Calculated properties

HSE run on NbTaO5 (C2) finished: calculated min. direct gap = 4.45 eV
HSE06+D3 run on In(SeO4)(OH) (P21/c) finished: calculated min. direct gap = 4.61 eV, calculated E_gap with SO coupling = 4.55 eV, ρ = 4.52 g cm⁻³, formation energy ΔEcp relative to the most competing phases = 7 meV per atom
HSE run on SnCs2TeSe2 (C2/m) finished: calculated min. direct gap = 2.51 eV
HSE run on NbO5N (P-1) finished: calculated min. direct gap = 4.44 eV, calculated E_gap with SO coupling = 3.88 eV
HSEsol run on LaBi10CuTa4O28 (P1) finished: calculated min. direct gap = 1.25 eV, calculated E_gap with SO coupling = 1.19 eV, ρ = 9.21 g cm⁻³, formation energy ΔEcp relative to the most competing phases = 64 meV per atom
HSE06+D3 run on SiAsS (Pnna) finished: calculated min. direct gap = 3.24 eV, calculated E_gap with SO coupling = 3.01 eV, ρ = 3.38 g cm⁻³, formation energy ΔEcp relative to the most competing phases = 16 meV per atom
HSE run on Be2GeTe4 (I-4) finished: calculated min. direct gap = 1.16 eV, calculated E_gap with SO coupling = 0.18 eV
HSE run on Zn8P2SeS3Br2 (P1) finished: calculated min. direct gap = 2.74 eV, calculated E_gap with SO coupling = 2.71 eV, ρ = 4.29 g cm⁻³, formation energy ΔEcp relative to the most competing phases = 14 meV per atom
HSE run on Li2ZnO2 (P63/mmc) finished: calculated min. direct gap = 3.69 eV
HSE run on Sn2Al2CuAs5 (C2) finished: calculated min. direct gap = 0.94 eV, calculated E_gap with SO coupling = 0.87 eV
HSE run on Ga6In8O21 (P63/m) finished: calculated min. direct gap = 3.22 eV, calculated E_gap with SO coupling = 3.14 eV
HSE run on LiTi2N3 (Cmcm) finished: calculated min. direct gap = 0.72 eV, ρ = 3.63 g cm⁻³